Calculated properties

gas-phase reaction InMe2(OiPr) → InMe(OiPr) + Me / a collision-limit estimate on ωB97M-V//PBE0-D3(BJ) (remark: not checked against measurements) / common logarithm of an upper bound on the high-pressure-limit rate constant in s⁻¹ at 200 °C: -11.4 / common logarithm of an upper bound on the high-pressure-limit rate constant in s⁻¹ at 300 °C: -6.3 / common logarithm of an upper bound on the high-pressure-limit rate constant in s⁻¹ at 400 °C: -2.8
gas-phase reaction Ta(NEt)(OEt)3 → Ta(NEt)(OEt)2 + OEt / a collision-limit estimate on r²SCAN-D4//PBE0-D3(BJ) (remark: not checked against measurements) / common logarithm of an upper bound on the high-pressure-limit rate constant in s⁻¹ at 200 °C: -29.1 / common logarithm of an upper bound on the high-pressure-limit rate constant in s⁻¹ at 300 °C: -20.4 / common logarithm of an upper bound on the high-pressure-limit rate constant in s⁻¹ at 400 °C: -14.2
the gas-phase reaction ScCp2Me → ScCp2 + Me / a collision-limit estimate on PBE0-D3(BJ) (remark: not checked against measurements) / common logarithm of an upper bound on the high-pressure-limit rate constant in s⁻¹ at 200 °C: -8.8 / common logarithm of an upper bound on the high-pressure-limit rate constant in s⁻¹ at 300 °C: -4.1 / common logarithm of an upper bound on the high-pressure-limit rate constant in s⁻¹ at 400 °C: -0.8
gas-phase reaction PtMe2(cod) → PtMe(cod) + Me, cod: 1,5-cyclooctadiene / a collision-limit estimate on PBE0-D3(BJ) (remark: not checked against measurements) / common logarithm of an upper bound on the high-pressure-limit rate constant in s⁻¹ at 200 °C: -13.0 / common logarithm of an upper bound on the high-pressure-limit rate constant in s⁻¹ at 300 °C: -7.3 / common logarithm of an upper bound on the high-pressure-limit rate constant in s⁻¹ at 400 °C: -3.4
the gas-phase reaction GeMe(NMe2)3 → Ge(NMe2)3 + Me / a collision-limit estimate on ωB97M(2)//PBE0-D3(BJ) (remark: not checked against measurements) / common logarithm of an upper bound on the high-pressure-limit rate constant in s⁻¹ at 200 °C: -17.4 / common logarithm of an upper bound on the high-pressure-limit rate constant in s⁻¹ at 300 °C: -11.1 / common logarithm of an upper bound on the high-pressure-limit rate constant in s⁻¹ at 400 °C: -6.7
the gas-phase reaction AsCl2I → AsCl2 + I / a collision-limit estimate on PBE0-D3(BJ) (remark: not checked against measurements) / common logarithm of an upper bound on the high-pressure-limit rate constant in s⁻¹ at 200 °C: -4.8 / common logarithm of an upper bound on the high-pressure-limit rate constant in s⁻¹ at 300 °C: -1.1 / common logarithm of an upper bound on the high-pressure-limit rate constant in s⁻¹ at 400 °C: 1.4
gas-phase reaction GaCl2(OiPr) → GaCl(OiPr) + Cl / a collision-limit estimate on r²SCAN-D4//PBE0-D3(BJ) (remark: not checked against measurements) / common logarithm of an upper bound on the high-pressure-limit rate constant in s⁻¹ at 200 °C: -27.7 / common logarithm of an upper bound on the high-pressure-limit rate constant in s⁻¹ at 300 °C: -19.9 / common logarithm of an upper bound on the high-pressure-limit rate constant in s⁻¹ at 400 °C: -14.5
gas-phase reaction WOF4(NHMe2) → WOF4 + HNMe2 / a collision-limit estimate on CCSD(T)//PBE0-D3(BJ) (remark: not checked against measurements) / common logarithm of an upper bound on the high-pressure-limit rate constant in s⁻¹ at 200 °C: 4.5 / common logarithm of an upper bound on the high-pressure-limit rate constant in s⁻¹ at 300 °C: 6.9 / common logarithm of an upper bound on the high-pressure-limit rate constant in s⁻¹ at 400 °C: 8.6
gas-phase reaction B(allyl)Cl2 → BCl2 + allyl / a collision-limit estimate on r²SCAN-D4//PBE0-D3(BJ) (remark: not checked against measurements) / common logarithm of an upper bound on the high-pressure-limit rate constant in s⁻¹ at 200 °C: -17.7 / common logarithm of an upper bound on the high-pressure-limit rate constant in s⁻¹ at 300 °C: -11.4 / common logarithm of an upper bound on the high-pressure-limit rate constant in s⁻¹ at 400 °C: -6.9
the gas-phase reaction GaF3 → GaF2 + F / a collision-limit estimate on PBE0-D3(BJ) (remark: not checked against measurements) / common logarithm of an upper bound on the high-pressure-limit rate constant in s⁻¹ at 200 °C: -35.8 / common logarithm of an upper bound on the high-pressure-limit rate constant in s⁻¹ at 300 °C: -26.5 / common logarithm of an upper bound on the high-pressure-limit rate constant in s⁻¹ at 400 °C: -20.0
the gas-phase reaction CuCp(CO) → CuCp + CO / a collision-limit estimate on ωB97M(2)//PBE0-D3(BJ) (remark: not checked against measurements) / common logarithm of an upper bound on the high-pressure-limit rate constant in s⁻¹ at 200 °C: -6.9 / common logarithm of an upper bound on the high-pressure-limit rate constant in s⁻¹ at 300 °C: -2.5 / common logarithm of an upper bound on the high-pressure-limit rate constant in s⁻¹ at 400 °C: 0.5
gas-phase reaction YF → Y + F / a collision-limit estimate on CCSD(T)//PBE0-D3(BJ) (remark: not checked against measurements; the program warned about an electronic state) / common logarithm of an upper bound on the high-pressure-limit rate constant in s⁻¹ at 200 °C: -58.8 / common logarithm of an upper bound on the high-pressure-limit rate constant in s⁻¹ at 300 °C: -45.8 / common logarithm of an upper bound on the high-pressure-limit rate constant in s⁻¹ at 400 °C: -36.7
gas-phase reaction Ti(NEtMe)4 → Ti(NEtMe)3 + NEtMe / a collision-limit estimate on ωB97M-V//PBE0-D3(BJ) (remark: not checked against measurements) / common logarithm of an upper bound on the high-pressure-limit rate constant in s⁻¹ at 200 °C: -14.1 / common logarithm of an upper bound on the high-pressure-limit rate constant in s⁻¹ at 300 °C: -8.1 / common logarithm of an upper bound on the high-pressure-limit rate constant in s⁻¹ at 400 °C: -3.8
gas-phase reaction BH2(NEtMe) → BH(NEtMe) + H / a collision-limit estimate on ωB97M-V//PBE0-D3(BJ) (remark: not checked against measurements) / common logarithm of an upper bound on the high-pressure-limit rate constant in s⁻¹ at 200 °C: -32.8 / common logarithm of an upper bound on the high-pressure-limit rate constant in s⁻¹ at 300 °C: -24.1 / common logarithm of an upper bound on the high-pressure-limit rate constant in s⁻¹ at 400 °C: -18.0
gas-phase reaction [InH2(NH2)]2 → 2 InH2(NH2) / a collision-limit estimate on r²SCAN-D4//PBE0-D3(BJ) (remark: not checked against measurements) / common logarithm of an upper bound on the high-pressure-limit rate constant in s⁻¹ at 200 °C: -3.4 / common logarithm of an upper bound on the high-pressure-limit rate constant in s⁻¹ at 300 °C: 0.6 / common logarithm of an upper bound on the high-pressure-limit rate constant in s⁻¹ at 400 °C: 3.4
gas-phase reaction SnH3(iBu) → SnH3 + iBu / a collision-limit estimate on r²SCAN-D4//PBE0-D3(BJ) (remark: not checked against measurements) / common logarithm of an upper bound on the high-pressure-limit rate constant in s⁻¹ at 200 °C: -8.4 / common logarithm of an upper bound on the high-pressure-limit rate constant in s⁻¹ at 300 °C: -3.6 / common logarithm of an upper bound on the high-pressure-limit rate constant in s⁻¹ at 400 °C: -0.3
gas-phase reaction YBr3 → YBr2 + Br / a collision-limit estimate on r²SCAN-D4//PBE0-D3(BJ) (remark: not checked against measurements) / common logarithm of an upper bound on the high-pressure-limit rate constant in s⁻¹ at 200 °C: -33.0 / common logarithm of an upper bound on the high-pressure-limit rate constant in s⁻¹ at 300 °C: -24.3 / common logarithm of an upper bound on the high-pressure-limit rate constant in s⁻¹ at 400 °C: -18.1
gas-phase reaction InCl(NH2)2 → InCl(NH2) + NH2 / a collision-limit estimate on PBE0-D3(BJ) (remark: not checked against measurements) / common logarithm of an upper bound on the high-pressure-limit rate constant in s⁻¹ at 200 °C: -12.5 / common logarithm of an upper bound on the high-pressure-limit rate constant in s⁻¹ at 300 °C: -7.1 / common logarithm of an upper bound on the high-pressure-limit rate constant in s⁻¹ at 400 °C: -3.3
gas-phase reaction W(CO)5(OH2) → W(CO)4(OH2) + CO / a collision-limit estimate on ωB97M(2)//PBE0-D3(BJ) (remark: not checked against measurements) / common logarithm of an upper bound on the high-pressure-limit rate constant in s⁻¹ at 200 °C: -0.3 / common logarithm of an upper bound on the high-pressure-limit rate constant in s⁻¹ at 300 °C: 2.8 / common logarithm of an upper bound on the high-pressure-limit rate constant in s⁻¹ at 400 °C: 5.0
gas-phase reaction InF2Cl → InF2 + Cl / a collision-limit estimate on PBE0-D3(BJ) (remark: not checked against measurements) / common logarithm of an upper bound on the high-pressure-limit rate constant in s⁻¹ at 200 °C: -21.5 / common logarithm of an upper bound on the high-pressure-limit rate constant in s⁻¹ at 300 °C: -14.9 / common logarithm of an upper bound on the high-pressure-limit rate constant in s⁻¹ at 400 °C: -10.2
gas-phase reaction Zr(CF3)(OMe)3 → Zr(CF3)(OMe)2 + OMe / a collision-limit estimate on CCSD(T)//PBE0-D3(BJ) (remark: not checked against measurements; a species has a lower, rearranged form) / common logarithm of an upper bound on the high-pressure-limit rate constant in s⁻¹ at 200 °C: -34.2 / common logarithm of an upper bound on the high-pressure-limit rate constant in s⁻¹ at 300 °C: -24.8 / common logarithm of an upper bound on the high-pressure-limit rate constant in s⁻¹ at 400 °C: -18.2
gas-phase reaction Ti(CH2tBu)Cl3 → TiCl3 + CH2tBu / a collision-limit estimate on ωB97M-V//PBE0-D3(BJ) (remark: not checked against measurements; unsure, as CCSD(T) disagrees) / common logarithm of an upper bound on the high-pressure-limit rate constant in s⁻¹ at 200 °C: -2.0 / common logarithm of an upper bound on the high-pressure-limit rate constant in s⁻¹ at 300 °C: 1.8 / common logarithm of an upper bound on the high-pressure-limit rate constant in s⁻¹ at 400 °C: 4.5
gas-phase reaction MoCl4(NMe2) → MoCl3(NMe2) + Cl / a collision-limit estimate on ωB97M-V//PBE0-D3(BJ) (remark: not checked against measurements) / common logarithm of an upper bound on the high-pressure-limit rate constant in s⁻¹ at 200 °C: -6.6 / common logarithm of an upper bound on the high-pressure-limit rate constant in s⁻¹ at 300 °C: -2.6 / common logarithm of an upper bound on the high-pressure-limit rate constant in s⁻¹ at 400 °C: 0.3
gas-phase reaction GaH2(NHMe) → GaH2 + NHMe / a collision-limit estimate on r²SCAN-D4//PBE0-D3(BJ) (remark: not checked against measurements) / common logarithm of an upper bound on the high-pressure-limit rate constant in s⁻¹ at 200 °C: -19.1 / common logarithm of an upper bound on the high-pressure-limit rate constant in s⁻¹ at 300 °C: -12.6 / common logarithm of an upper bound on the high-pressure-limit rate constant in s⁻¹ at 400 °C: -8.0